HLE17 run on SrCaPb4Sn2Te8 [I4/mmm] finished: CBM effective mass = 0.27 mₑ
HSE06 run on Ba2Ca7Se3Te6 [Cm] (remark: doubtful) finished: CBM effective mass = 0.36 mₑ